Computed values

PbSi3Ge4 [P-43m, cubic] by GGA-PBE -> theoretical density 4.955 g/cm³, mean nearest-neighbour distance 2.490 angstrom, lattice constant a 5.799 angstrom, mean bond length at the Si site for 4-fold coordination 2.467 angstrom, mean bond length at the Pb site for 4-fold coordination 2.655 angstrom
ZrTaC2 [R-3m] by GGA-PBEsol -> D(E) averaged from about 0.4 eV below to about 0.4 eV above EF 0.277 states/eV per atom
ordered W0.5Mo0.5Te2 [Pmn2_1, orthorhombic], sheet, 1-layer-thick film by r2SCAN+SOC (remark: doubtful: it includes the strain energy of another functional's geometry) -> formation enthalpy -0.17 eV atom⁻¹
MnCuCdAl [P4mm, tetragonal] by MACE-MPA-0 (machine-learned potential) -> formation enthalpy -0.05 eV atom⁻¹
cobalt disilicide, (110) film, t ≈ 9 Å, outermost Si atoms replaced with V by vdW-DF-C09 -> D(E) averaged from about 0.2 eV below to about 0.2 eV above EF 0.746 states/eV per atom
Ge4S2SeTe, neutral germanium antisite on the selenium site in a sheet, supercell of 32 atoms by GGA-PBEsol -> work function φ 4.42 eV
strontium hydride bromide [P4/nmm, tetragonal] by PBE+D3 (remark: doubtful: it includes the strain energy of another functional's geometry) -> formation enthalpy -1.59 eV atom⁻¹
Ba2SnTiO6 [P4/mmm, tetragonal] by rigid-ion Morse (force field) -> mean atomic volume 13.4 Å^3/atom
(010) CoFe surface [P2_1/m, monoclinic], thickness t = 4.0 Å by GGA-PBE -> mean nearest-neighbour distance 2.352 angstrom, slab thickness between the outermost nuclei 1.968 angstrom, minimum interatomic distance 2.350 angstrom
indium(III) antimonide, (100) film, t ≈ 12 Å, outermost Sb atoms replaced with N by r²SCAN (remark: doubtful) -> D(E) averaged from about 0.2 eV below to about 0.2 eV above EF 0.281 states/eV per atom
(100) GaAlS3 surface [C2/m, monoclinic], thickness t = 22.7 Å by PBEsol+D3 -> electron affinity 5.40 eV
(11-20) Y2ScGaN4 surface [R3m, rhombohedral], thickness t = 8.2 Å by HSE06+D3(BJ) -> calculated band-gap energy 1.61 eV
HfTaSi4 [C2/m, monoclinic] by r²SCAN -> calculated band-gap energy 0.00 eV
(001) silver(I) perrhenate surface [I4_1/a, tetragonal], thickness t = 11.3 Å by SevenNet-0 (machine-learned potential) -> surface energy per unit area 0.15 J/m2
CoNbO4 [C2/m, monoclinic] by BLYP -> calculated direct band gap 0.333 eV
ThSiS [I4/mmm], As substituting for Si, 1 in 10 by r²SCAN -> substitutional energy -0.99 eV
WB [C2/c], neutral O interstitial, 32-atom cell, W-rich by r²SCAN -> defect formation energy 2.39 eV
(10-10) ZrTaN2 surface [P-3m1, trigonal], thickness t = 10.4 Å by optB88-vdW -> D(E) averaged from about 0.2 eV below to about 0.2 eV above EF 0.473 states/eV per atom
Al5PSbAs3 [P1, triclinic], neutral aluminum vacancy (next to 2 As and 2 P), vs. pure elements, 30 atoms/cell by LDA (remark: doubtful: it includes the strain energy of another functional's geometry) -> defect formation energy 4.44 eV
spinel LiTi2O4 by GGA-PBE -> D(E) averaged from about 0.4 eV below to about 0.4 eV above EF 0.354 states/eV per atom
(110) NiMg surface [Pm-3m, cubic], thickness t = 6.4 Å by GGA-PBEsol -> surface energy per unit area 1.42 J/m2
CuSe [P4/nmm], sheet, 1 layer by rev-vdW-DF2 -> work function φ 5.84 eV
CdZnS2 [P-4m2], Ga substituting for Cd, 1 in 8 by PET-OMAD-S (machine-learned potential) -> substitutional energy 0.37 eV
Nb3AsP2 [Imm2, orthorhombic] by PET-OMat-S (machine-learned potential) -> polycrystalline shear modulus in the Voigt-Reuss-Hill approximation 99.09 GPa, Hill Young's modulus EH 250.2 GPa, Poisson's ratio νH in the Hill approximation 0.262, longitudinal wave speed cL in a polycrystal 6.689 km/s, S-wave velocity of the polycrystalline material 3.797 km/s, ΘD (elastic) 491.4 K